DFT results

compound	space group	method	result
CuSc2(P2O7)2	P21/c	DFT-r2SCAN	nearest-neighbour P–O distance 1.50 Å; nearest-neighbour Cu–O distance 1.92 Å; nearest-neighbour Sc–O distance 2.02 Å
monoclinic K3AuH2	P2_1/m	r2SCAN+rVV10	nearest-neighbour K–H distance 2.81 Å; nearest-neighbour K–Au distance 3.17 Å
SiO2	Imma	DFT-r2SCAN	nearest-neighbour Si–O distance 1.60 Å
tetragonal YThPd6	P4/mmm	DFT-r2SCAN	dNN(Pd–Pd) 2.92 Å; nearest-neighbour Y–Pd distance 2.92 Å; nearest-neighbour Th–Pd distance 2.93 Å
trigonal Mn4FeGe3	P-31m	DFT-r2SCAN	nearest-neighbour Mn–Fe distance 2.47 Å; nearest-neighbour Mn–Ge distance 2.48 Å
cubic Cs2KAmBr6	Fm-3m	r2SCAN+rVV10	nearest-neighbour Am–Br distance 2.83 Å; nearest-neighbour K–Br distance 3.05 Å; nearest-neighbour Cs–Br distance 4.16 Å
cubic LiTl2GaF6	Fm-3m	DFT-r2SCAN	nearest-neighbour Ga–F distance 1.92 Å; nearest-neighbour Li–F distance 2.19 Å; nearest-neighbour Tl–F distance 2.90 Å
monoclinic Li3Ca2TaS6	C2/m	DFT-r2SCAN	nearest-neighbour Ta–S distance 2.47 Å; nearest-neighbour Li–S distance 2.49 Å; nearest-neighbour Ca–S distance 2.77 Å
V3CoNi12	P4/mmm	DFT-r2SCAN	nearest-neighbour V–Ni distance 2.41 Å; dNN(Ni–Ni) 2.47 Å; nearest-neighbour Co–Ni distance 2.49 Å
orthorhombic antiperovskite Ba3SiO	-	r2SCAN+rVV10	nearest-neighbour Ba–O distance 2.72 Å; nearest-neighbour Ba–Si distance 3.30 Å
tetragonal FePd2Au	P4/mmm	DFT-r2SCAN	nearest-neighbour Fe–Pd distance 2.60 Å; nearest-neighbour Pd–Au distance 2.86 Å
trigonal PrPm2N3	P-3m1	DFT-r2SCAN	nearest-neighbour Pm–N distance 2.56 Å; nearest-neighbour Pr–N distance 2.59 Å
monoclinic K2CeUN4	P2/m	DFT-r2SCAN	nearest-neighbour U–N distance 2.11 Å; nearest-neighbour Ce–N distance 2.36 Å; nearest-neighbour K–N distance 2.88 Å
cubic BaAu	Fm-3m	DFT-r2SCAN	nearest-neighbour Ba–Au distance 3.33 Å
tetragonal RuRh4In5	P4/mmm	DFT-r2SCAN	nearest-neighbour Rh–In distance 2.75 Å; nearest-neighbour Ru–In distance 2.76 Å
trigonal TiV3C2As2	P3m1	DFT-r2SCAN	nearest-neighbour V–C distance 2.08 Å; nearest-neighbour Ti–C distance 2.13 Å; nearest-neighbour V–As distance 2.51 Å
tetragonal RbAuH2	I4/mcm	DFT-r2SCAN	nearest-neighbour Au–H distance 1.65 Å; nearest-neighbour Rb–H distance 3.02 Å
cubic Mn2AuSe4	Fd-3m	DFT-r2SCAN	nearest-neighbour Au–Se distance 2.54 Å; nearest-neighbour Mn–Se distance 2.56 Å
tetragonal La2Rh4GaSb3	P-4m2	DFT-r2SCAN	nearest-neighbour Rh–Ga distance 2.58 Å; nearest-neighbour Rh–Sb distance 2.58 Å; nearest-neighbour La–Rh distance 3.39 Å
triclinic CuTiPS5	P-1	r2SCAN+rVV10	nearest-neighbour P–S distance 1.96 Å; nearest-neighbour Cu–S distance 2.24 Å; nearest-neighbour Ti–S distance 2.34 Å
KCd2SbBr8	P2/m	r2SCAN+rVV10	nearest-neighbour Cd–Br distance 2.73 Å; nearest-neighbour Sb–Br distance 2.79 Å; nearest-neighbour K–Br distance 3.08 Å
trigonal ScZr2Ru3	P-3m1	DFT-r2SCAN	nearest-neighbour Zr–Ru distance 2.75 Å; nearest-neighbour Sc–Ru distance 2.78 Å
monoclinic TlGeICl2	Cm	r2SCAN+rVV10	nearest-neighbour Ge–Cl distance 2.36 Å; nearest-neighbour Ge–I distance 2.85 Å; nearest-neighbour Tl–Cl distance 3.30 Å
orthorhombic CsRbCuF4	Cmcm	r2SCAN+U	nearest-neighbour Cu–F distance 1.89 Å; nearest-neighbour Rb–F distance 2.84 Å; nearest-neighbour Cs–F distance 2.97 Å